First-principles data

C14H9F5N2O2 [P21]
functional: r2SCAN+rVV10
Bader partial charge averaged over C sites: 0.44 e
Bader partial charge averaged over H sites: 0.26 e
Bader partial charge averaged over O sites: -1.25 e
Bader partial charge averaged over N sites: -1.32 e
Bader partial charge averaged over F sites: -0.67 e